Computed values

At the GGA-PBEsol level, Mg$_2$O$_7$Ta$_2$ (space group C2/m) ([100] axis strained uniaxially by -0.5%) shows a directional harmonic mean hole mass ⟨1/m$_h$*⟩⁻¹ of 1.594 mₑ, a median of the energy distribution of optical transitions of 8.383 eV, a strain energy per atom of 0.161 meV/atom and a longitudinal stress in uniaxial tension (+) or compression (−) of -0.754 GPa.
At the GGA-PBEsol level, CdScSbS (space group R3m) (remark: doubtful: the gap is so narrow that the bands may be inverted) shows a directional harmonic mean hole mass ⟨1/m$_h$*⟩⁻¹ of 1.133 mₑ.
At the GGA-PBEsol level, AlCuTe$_2$ (space group P4$_2$/m) shows a directional harmonic mean hole mass ⟨1/m$_h$*⟩⁻¹ of 0.604 mₑ, a modulus of rigidity (Hill average) of 4.55 GPa, a VRH Young's modulus of 12.03 GPa, a second-order elastic constant C$_{11}$ of 18.67 GPa and a second-order elastic constant C$_{12}$ of 14.67 GPa.
At the GGA-PBEsol level, O$_5$Sc$_2$Sr$_2$ (space group P4/mmm) (remark: doubtful) shows a directional harmonic mean hole mass ⟨1/m$_h$*⟩⁻¹ of 1.133 mₑ.